formula; case; method; remark; result
aminated monoclinic HfO2 (001), bearing 3.8 bridging NH2 per nm² and 3.8 bridging OH per nm²; etch step HCl(g) → Cl (on 1 Hf) + H (on 1 O) (HCl splitting its H-Cl bond, starting over Hf and O), 1.06 nm² surface cell; ωB97M-V//r2SCAN+rVV10; "not checked against measurements; the surface is metastable, as it has a lower form"; reaction energy (from the separated reactants to the product) -1.50 eV
a-SiCN:H with 39 at.% H (modeled as Si36N22C28H54); reaction Si-CH3 + HCl → Si-Cl + CH4 of one molecule with one Si-CH3 bond, for cleavage of one typical Si–C bond of length 1.87 Å, Si center bound to 4 C, departing C bound to 3 H and 1 Si, angles at C of 111°, 111° and 112° to the bond; r2SCAN+rVV10; "this method missed its lab check on reaction energies; the glass is a bond-switching model"; reaction energy (from the free gas and the empty glass, with the by-product removed to the gas, negative if favourable) -1.32 eV
gaseous AlH2Cl; -; PBE0-D3(BJ); -; "dipole moment 1.29 D; HOMO energy -8.59 eV; calculated HOMO-LUMO gap 6.91 eV; zero-point energy 37.9 kJ/mol; standard entropy at 298 K 253 J/(mol K); harmonic wavenumber of the strongest infrared band 773 cm-1"
bare Cu(111); ordered monolayer of the alcohol C8H18O (R-OH → RO* + ½ H2, R = octyl), 4.55 molecules per nm², 1 per cell; rev-vdW-DF2; not checked against measurements; "reaction energy per molecule (from the uncoated surface and the gas, negative if favourable) -0.79 eV; reaction energy per area (from the uncoated surface and the gas, negative if favourable) -3.6 eV/nm²; work function of the uncoated surface 5.08 eV"
amorphous SiO2 with 4.1 OH per nm²; "reaction Mo(CO)6 → Mo(CO)5* + CO at a full inhibitor layer of acetic acid (bound by AcOH + OH* → C2H3O2* + H2O; 3.4 per nm²), 1.45 nm² cell"; r2SCAN+rVV10; "not checked against measurements; one patch of a glass that a learned potential made; the slab has a lower form"; "transition-state energy (relative to the separated reactants) 0.75 eV; activation barrier (from the adsorbed state) 1.45 eV; shift of the transition-state energy by the inhibitor (inhibited less uninhibited surface, each at its best site) 0.38 eV; reaction energy (from the separated reactants to the adsorbed products) 0.39 eV; reaction energy (from the separated reactants to the separated products) 0.63 eV"
amorphous Ta2O5 with 4.7 OH per nm²; "reaction [C2H3O2]* + MoO2Cl2 → Cl* + [C2H3O2]MoO2Cl* at a full inhibitor layer of acetic acid (bound by AcOH + OH* → C2H3O2* + H2O; 3.9 per nm²), 1.27 nm² cell, gas at 10 Pa"; transition-state theory on rev-vdW-DF2//r2SCAN+rVV10; "not checked against measurements; a lower path may exist; from a constrained structure, not a true saddle; one patch of a glass that a learned potential made; the reference layer relaxed to a lower form; the slab has a lower form; the top may be a constrained point on the way into the layer; with estimated vibrations"; "Arrhenius activation energy of the reaction from the adsorbed state (400 °C) 0.66 eV; log10 of the rate constant of the reaction from the adsorbed state in s⁻¹ (400 °C) 8.6; log10 of the forward rate per site in s⁻¹, ignoring the reverse reaction (400 °C) 1.7"
gas-phase reaction CoCp2 + H2 → CoCpH + CpH; -; PBE0-D3(BJ); "not checked against measurements; the saddle lies below the separated products; a ground state's spin is unsure; the products need a change of spin; oxidative addition wasn't searched"; "activation enthalpy at 298 K (one step, from separated reactants) 133.3 kJ/mol; activation entropy at 298 K and 1 bar (one step, from separated reactants) -105 J/(mol K)"
gaseous Ti(NHtBu)(NMe2)3; -; PBE0-D3(BJ); -; "dipole moment 0.35 D; HOMO energy -5.78 eV; calculated HOMO-LUMO gap 5.41 eV; zero-point energy 1004.3 kJ/mol; standard entropy at 298 K 652 J/(mol K); harmonic wavenumber of the strongest infrared band 2963 cm-1"